Computed values

Within a mean-field microkinetic model on optB88-vdW//rev-vdW-DF2 (worse than guessing on published processes), Mo thermal ALD on Mo(110) with MoF₅ as the precursor and B₂H₆ as the co-reactant (doses: 10 Pa for 2 s then 100 Pa for 10 s, with 5 s purges) (remark: this model missed its lab check; self-limited growth, with solid MoB favoured; the outcome rests on a by-product's vapour pressure, which is very unsure; growth that counts as self-limited may still rise with the dose) is found to have a net Mo growth per cycle at 200 °C of 2.4 atoms/nm².